Calculated properties

Task: estimate the DFT (PBEsol) result for InAl₃N₂As₂ in P3m1.
Answer: N(E) within ~0.2 eV of E_F 0.110 states/eV per atom

Task: estimate the DFT (PBEsol) result for CsRbO₂Cl in Cm.
Answer: N(E) within ~0.2 eV of E_F 1.819 states/eV per atom

Task: estimate the DFT (r2SCAN) result for InLaCuGa₂ in I4̄m2.
Answer: N(E) within ~0.2 eV of E_F 0.253 states/eV per atom, intraband plasma frequency ω_p (isotropic average) 4.304 eV, ω_p (basal plane) 4.506 eV, Drude plasma energy ħω_p along the c axis 3.866 eV, direction-averaged resistivity scaling figure of merit (ρ_0λ) 20.37 10⁻¹⁶ Ω m² and product of resistivity and electron mean free path in the ab plane 20.01 10⁻¹⁶ Ω m²

Task: estimate the vdW-DF-cx result for BaPtZn in P63/mmc (-1% uniaxial strain along [11-20]).
Answer: N(E) within ~0.2 eV of E_F 0.446 states/eV per atom

Task: estimate the rVV10 result for Hf₂VSe₄Te₂ in P3m1.
Answer: N(E) within ~0.2 eV of E_F 0.420 states/eV per atom, spin polarization ratio near the Fermi energy 61.20 %, polycrystalline shear modulus in the Voigt-Reuss-Hill approximation 18.55 GPa, polycrystalline Young's modulus (Hill) 46.84 GPa, elastic stiffness constant C11 82.97 GPa and elastic stiffness constant C12 27.12 GPa

Q: What does DFT (r2SCAN) give for WIr₄Al₃ in P4/mmm (cell parameters taken from WCu₄Al₃)?
A: The N(E) within ~0.2 eV of E_F is 0.270 states/eV per atom.

Q: What does WC give for RhNi₂Co₃ in P4/mmm?
A: The N(E) within ~0.2 eV of E_F is 1.346 states/eV per atom, the spin polarization ratio near the Fermi energy is -57.79 % and the max. atomic spin moment m_s is 1.766 μB.

Task: estimate the r²SCAN+D3(BJ)-ATM result for TiHf₂B₆ in P6/mmm (cell parameters taken from ScHf₂B₆).
Answer: N(E) within ~0.2 eV of E_F 0.115 states/eV per atom

Task: estimate the hybrid DFT (HSE06) result for ScRhGaAl₄ in P4/mmm.
Answer: N(E) within ~0.2 eV of E_F 0.224 states/eV per atom, polycrystalline shear modulus in the Voigt-Reuss-Hill approximation 66.96 GPa, polycrystalline Young's modulus (Hill) 166.5 GPa, elastic stiffness constant C11 219.3 GPa, elastic stiffness constant C12 40.09 GPa and elastic stiffness constant C13 62.21 GPa

Q: What does DFT (PBEsol) give for Rh₂CuAl in P4/mmm?
A: The N(E) within ~0.2 eV of E_F is 0.989 states/eV per atom, the average electron speed at the Fermi level is 2.855 10⁵ m/s, the polycrystalline shear modulus in the Voigt-Reuss-Hill approximation is 88.60 GPa, the polycrystalline Young's modulus (Hill) is 234.1 GPa, the elastic stiffness constant C11 is 370.0 GPa and the elastic stiffness constant C12 is 102.4 GPa.

Task: estimate the SCAN result for CdIr₂Sn₂ in P3̄m1 (biaxially strained by +3% in the (0001) plane, cell otherwise fixed).
Answer: N(E) within ~0.2 eV of E_F 0.429 states/eV per atom, E(ε) − E(0) 33.55 meV per atom and average in-plane stress (tensile positive) 8.612 GPa

Task: estimate the mBEEF result for LaYCuZn in F4̄3m.
Answer: N(E) within ~0.2 eV of E_F 0.706 states/eV per atom and average electron speed at the Fermi level 4.297 10⁵ m/s

Task: estimate the DFT (r2SCAN) result for CaZn₃In in I4mm.
Answer: N(E) within ~0.2 eV of E_F 0.402 states/eV per atom

Task: estimate the DFT (LDA) result for rock-salt indium monotelluride ((111)-plane biaxial strain: +2.4%).
Answer: N(E) within ~0.2 eV of E_F 0.452 states/eV per atom, average electron speed at the Fermi level 10.14 10⁵ m/s and average in-plane stress (tensile positive) 1.505 GPa

Task: estimate the rev-vdW-DF2 result for IrPd₂Al₄ in Cmmm.
Answer: N(E) within ~0.2 eV of E_F 0.294 states/eV per atom

Q: What does DFT (r2SCAN) give for MoRu₂Co in P4/mmm?
A: The N(E) within ~0.2 eV of E_F is 0.844 states/eV per atom, the average electron speed at the Fermi level is 4.196 10⁵ m/s, the intraband plasma frequency ω_p (isotropic average) is 6.101 eV, the ω_p (basal plane) is 6.311 eV, the Drude plasma energy ħω_p along the c axis is 5.658 eV and the direction-averaged resistivity scaling figure of merit (ρ_0λ) is 7.044 10⁻¹⁶ Ω m².